DFT results

K27NaLi4Si32 (space group R3) was studied in r2SCAN meta-GGA, where its K_0 equals 19 GPa.
HfAuGa (space group P-6m2) was studied in r2SCAN meta-GGA, where its K_0 equals 146 GPa.
Within r²SCAN+rVV10, Sr2CuZn (space group P63/mmc) is found to have a K_0 of 24 GPa.
MnCrO4 (space group Cmcm) was studied in r²SCAN+U, where its K_0 equals 63 GPa.
Within r2SCAN meta-GGA, Ba4Sb6O19 (space group Pn-3) is found to have a K_0 of 114 GPa.
LiBeGa3As4 (space group I222) was studied in r2SCAN meta-GGA, where its K_0 equals 70 GPa.
Within r2SCAN meta-GGA, ZrTiNi2Ge2 (space group P-4m2) is found to have a K_0 of 153 GPa.
Within r2SCAN meta-GGA, AlNbN2 (space group P63/mmc) is found to have a K_0 of 307 GPa.
CoHf29N40 (space group C2/m) was studied in r2SCAN meta-GGA, where its K_0 equals 204 GPa.
Hf2TiNb4C5 (space group P3m1) was studied in r2SCAN meta-GGA, where its K_0 equals 239 GPa.
CuInZrS3 (space group Pnma) was studied in r2SCAN meta-GGA, where its K_0 equals 40 GPa.
Experiment gives ZrGeO4 (I41/a) a bulk modulus of 238 GPa. scheelite ZrGeO4 was studied in r2SCAN meta-GGA, where its K_0 equals 228 GPa.
Within r2SCAN meta-GGA, Zr5Si3O (space group P63/mcm) is found to have a K_0 of 158 GPa.
Within r2SCAN meta-GGA, ε-Ti2N is found to have a K_0 of 217 GPa.
Ag2Ni2Mo3O12 (space group P212121) was studied in r²SCAN+U, where its K_0 equals 63 GPa.
Within r²SCAN+rVV10, RaNbO3 (space group P63/mmc) is found to have a K_0 of 134 GPa.